ZrTaSTe3 (P3m1, #156), +3% biaxial strain in (0001), no Poisson relaxation by SCAN+rVV10 -> theoretical band gap 0.00 eV
alpha-GeSe, +1.5% strain applied along the [010] axis by GW (G₀W₀@r²SCAN) -> theoretical band gap 1.37 eV [observed: unstrained GeSe (orthorhombic, Pnma): band gap = 1.16 eV]
brookite (TiO2), +1.5% strain applied along the [100] axis by HSE -> theoretical band gap 3.76 eV [observed: unstrained TiO2 (brookite, Pbca): band gap = 3.0 eV]
LaF3 (P63/mmc, #194), +2% strain applied along the [0001] axis by HSE -> theoretical band gap 9.57 eV [observed: unstrained LaF3 (P-3c1): band gap = 9.7 eV]
rock-salt HgO by DFT-LDA -> theoretical band gap 0.00 eV [observed: HgO (Pnma): band gap = 2.2 eV]
PbSiGe2 (Pmm2, #25) by HSE -> theoretical band gap 0.00 eV
YAlO3 (Pnma, #62) by GGA-PBEsol -> theoretical band gap 5.67 eV
Ga2Al5As2Sb5 (R3m, #160) by TASK -> theoretical band gap 1.42 eV